At the HSE06 + SOC level, the In₀.₀₆₂₅Al₀.₁₈₇₅Ga₀.₇₅Sb/In₀.₈₇₅Ga₀.₁₂₅As₀.₈₁₂₅Sb₀.₁₈₇₅ heterojunction on GaSb(110) shows a conduction band offset of In₀.₈₇₅Ga₀.₁₂₅As₀.₈₁₂₅Sb₀.₁₈₇₅ with respect to In₀.₀₆₂₅Al₀.₁₈₇₅Ga₀.₇₅Sb of -1.011 eV, a valence band offset of In₀.₀₆₂₅Al₀.₁₈₇₅Ga₀.₇₅Sb with respect to In₀.₈₇₅Ga₀.₁₂₅As₀.₈₁₂₅Sb₀.₁₈₇₅ of 0.395 eV, a calculated band gap Eg of In₀.₀₆₂₅Al₀.₁₈₇₅Ga₀.₇₅Sb of 0.765 eV and a calculated band gap Eg of In₀.₈₇₅Ga₀.₁₂₅As₀.₈₁₂₅Sb₀.₁₈₇₅ of 0.149 eV.
According to r2SCAN+rVV10 with HSE06 band edges, Cmce Ga(100) on P42/mnm ZnF2(100) (remark: this method failed a lab check: a barrier's change between two metals on one substrate) has an n-type Schottky barrier of 0.64 eV and a p-type Schottky barrier of 5.51 eV.
According to r2SCAN+rVV10 with HSE06 band edges, Au(111) on GeO2(110) (rutile structure) has an n-type Schottky barrier of 0.57 eV.
According to r2SCAN+rVV10, R-3m NaScO2(0001) on P63/mmc BN(0001) has a work of separation W_sep of 0.28 J m⁻², a shortest interatomic distance across the interface of 2.66 Å and an interface dipole barrier of 0.17 eV.
At the r2SCAN+rVV10 level, 1L SnO supported on Sn(100) shows an unrelaxed interfacial cleavage energy of 0.364 J m⁻², a height of the monolayer above the substrate surface of 3.168 Å, a contact work function of 4.169 eV and a vacuum-level shift ΔE_vac upon sheet adsorption of -0.223 eV.
At the r2SCAN+rVV10 level, a film of CuAu(101) on GaN(112̄0) (wurtzite structure) shows an interfacial spacing d of 2.11 Å.
According to r2SCAN+rVV10, cubic TiN(100)/tetragonal TaO₂(100) has a shortest interatomic distance across the interface of 1.92 Å and a junction contact potential of -1.50 eV.
According to r2SCAN+rVV10, L12 VIr₃(111)/orthorhombic Cu₃Sn(100) has a work of separation W_sep of 4.03 J m⁻², a shortest interatomic distance across the interface of 2.65 Å and a junction contact potential of 0.64 eV.